Calculated properties

compound  case  method  remark  result
inward migration of H at the TaSi2(10-12) surface with Si termination  1.0 H atoms/nm², from its most stable site on the surface to that up to 2.15 Å deep, no tunneling  r2SCAN+rVV10 + harmonic transition-state theory on rescaled rev-vdW-DF2 geometries and vibrations  not checked against measurements  log₁₀(k/s⁻¹) at 200 °C 1.8; log₁₀(k/s⁻¹) at 300 °C 3.8; log₁₀(k/s⁻¹) at 400 °C 5.2
gas-phase reaction AlH2Cl → AlH + HCl  -  transition-state theory on ωB97M-V//PBE0-D3(BJ) with Lindemann falloff  this method missed its lab check on main-group rates  log10 of the pressure-dependent rate constant in s⁻¹ at 300 °C and 100 Pa of N2 -15.7
inward migration of O at the IrSi(011) surface with Si termination  axes b < a < c, 1.3 O atoms/nm², from its most stable site on the surface to that up to 2.15 Å deep  BEEF-vdW + harmonic transition-state theory on rescaled rev-vdW-DF2 geometries and vibrations  not checked against measurements  log₁₀(k/s⁻¹) at 200 °C -16.9; log₁₀(k/s⁻¹) at 300 °C -11.7; log₁₀(k/s⁻¹) at 400 °C -8.1
borophosphosilicate glass with three B and two P to 14 Si (modelled as Si28B6P4O75)  reaction Si-O + H2 → Si-H + H-O of one molecule with one Si-O bond, at one 1.61 Å bond picked for a low transition state, with the attacked Si bonded to 4 O, and the leaving O to 2 Si at an angle of 149° to the bond  transition-state theory on r2SCAN+rVV10  not checked against measurements; the glass is a bond-switching model; other bonds change too; may be several orders of magnitude too high; no tunnelling or back reaction  intrinsic rate constant at 25 °C with the molecule in place at the bond (log10 of the value in s⁻¹) -16.0; log10(r/s⁻¹) for the per-bond rate r at 25 °C and an equilibrium gas pressure of 1 bar -25.0
gas-phase reaction AlH3 → AlH + H2  -  transition-state theory on r2SCAN-D4//PBE0-D3(BJ) with Lindemann falloff  the same calculation in ωB97M-V missed its lab check on main-group rates  log10 of the pressure-dependent rate constant in s⁻¹ at 300 °C and 100 Pa of N2 -11.6
amorphous SiCN:H dielectric whose H atomic fraction is 39% (represented by Si36N22C28H54)  reaction Si-C + H2 → Si-H + H-C of one molecule with one Si-C bond, at one 1.92 Å bond picked for a low transition state, with the attacked Si bonded to 2 N and 2 C, and the leaving C to 1 H and 3 Si at angles of 93°, 102° and 146° to the bond  transition-state theory on r2SCAN+rVV10  not checked against measurements; the glass is a bond-switching model; other bonds change too; may be several orders of magnitude too high; no tunnelling or back reaction  intrinsic rate constant at 25 °C with the molecule in place at the bond (log10 of the value in s⁻¹) -21.9; log10(r/s⁻¹) for the per-bond rate r at 25 °C and an equilibrium gas pressure of 1 bar -23.8
gas-phase reaction Al(CH3)2Br → Al(CH2)Br + CH4  -  transition-state theory on r2SCAN-D4//PBE0-D3(BJ) with Lindemann falloff  the same calculation in ωB97M-V missed its lab check on main-group rates  log10 of the pressure-dependent rate constant in s⁻¹ at 300 °C and 100 Pa of N2 -16.1
outward H diffusion at stepped Ir(211)  1.4 H atoms/nm², from its most stable site 2.15 to 4.3 Å deep to that up to 2.15 Å deep, no tunneling  RPBE + harmonic transition-state theory on rescaled rev-vdW-DF2 geometries and vibrations  -  log₁₀(k/s⁻¹) at 200 °C 7.5; log₁₀(k/s⁻¹) at 300 °C 8.3; log₁₀(k/s⁻¹) at 400 °C 8.9
O penetration into IrAl(110) (Al/Ir termination)  2.0 O atoms/nm², from its most stable site on the surface to that up to 2.15 Å deep  BEEF-vdW + harmonic transition-state theory on rescaled rev-vdW-DF2 geometries and vibrations  not checked against measurements  log₁₀(k/s⁻¹) at 200 °C -25.8; log₁₀(k/s⁻¹) at 300 °C -19.0; log₁₀(k/s⁻¹) at 400 °C -14.2
gas-phase reaction cyclo[CH(SiI3)CHCHCHCH] → cyclo[CHCHCHCHCHI] + SiI2  -  transition-state theory on r2SCAN-D4//PBE0-D3(BJ) with Lindemann falloff  the same calculation in ωB97M-V missed its lab check on main-group rates; the saddle lies below the separated products  log10 of the pressure-dependent rate constant in s⁻¹ at 300 °C and 100 Pa of N2 -7.9
gas-phase reaction SiH3I → SiH2 + HI  -  transition-state theory on ωB97M-V//PBE0-D3(BJ) with Lindemann falloff  this method missed its lab check on main-group rates; the saddle lies below the separated products  log10 of the pressure-dependent rate constant in s⁻¹ at 300 °C and 100 Pa of N2 -13.4
silicon-rich hydrogenated amorphous silicon nitride (SiN:H) with 13% H (modelled as Si52N56H16)  reaction Si-N + H2O → Si-OH + H-N of one molecule with one Si-N bond, at one 1.81 Å bond picked for a low product, with the attacked Si bonded to 1 H, 2 N and 1 Si, and the leaving N to 3 Si at angles of 107° and 133° to the bond  transition-state theory on r2SCAN+rVV10  not checked against measurements; the glass is a bond-switching model; may be several orders of magnitude too high; no tunnelling or back reaction  intrinsic rate constant at 25 °C with the molecule in place at the bond (log10 of the value in s⁻¹) -4.2